Computed values

Task: estimate the r²SCAN result for Fe3CoPt4 (Pmma).
Answer: site moments (Co) 2.12 μB

Task: estimate the r²SCAN result for Zr2VMn3 (P63/mmc).
Answer: site moments (Zr) -0.73 μB, site moments (V) -2.00 μB and site moments (Mn) 2.99 μB

Task: estimate the r²SCAN+U result for ZnCoPuO6 (P-31c).
Answer: site moments (Pu) 1.31 μB and site moments (O) -0.09 μB

Q: What does r²SCAN give for V5Cr4Rh (P4/mmm)?
A: The site moments (Rh) is 0.04 μB.

Q: What does r²SCAN give for CsGd(SO4)2 (R32)?
A: The site moments (Gd) is 6.87 μB.

Q: What does r²SCAN give for MnPdCu2 (P4/mmm)?
A: The site moments (Mn) is 4.11 μB, the site moments (Pd) is 0.24 μB and the site moments (Cu) is 0.12 μB.

Task: estimate the r²SCAN+U result for Fr2LiMn3F12 (R-3).
Answer: site moments (Mn) 3.27 μB

Task: estimate the r²SCAN result for Mg2Ti3VS8 (Cm).
Answer: site moments (V) 2.14 μB

Q: What does r²SCAN give for NiRu2Pt8 (C2/m)?
A: The site moments (Ni) is 1.09 μB and the site moments (Ru) is 0.71 μB.

Q: What does r²SCAN+rVV10 give for FrYbCoSe3 (Cmcm)?
A: The site moments (Yb) is 0.60 μB.

Task: estimate the r²SCAN+U+rVV10 result for PbMgCrCl6 (Cc).
Answer: site moments (Cr) 3.45 μB

Q: What does r²SCAN+rVV10 give for CsPu2Cl5 (Immm)?
A: The site moments (Pu) is 5.38 μB.